crystal  case  functional  WBI of the Ge–N bond to the leaving group  IAO net charge q(Ge) of the central atom [e]  partial charge on the leaving nitrogen from intrinsic atomic orbital analysis [e]
second TS in the cleavage of the Ge-N linkage of the GeF3-NHGe(OH)3 cluster by HF in water, modelling the surface oxide on an Ge nitride  3 further explicit waters, etchant at 1 mol/L, associative path; at this point: H transfer  ωB97M-V/SMD//B3LYP-D4  0.70  1.87  -0.99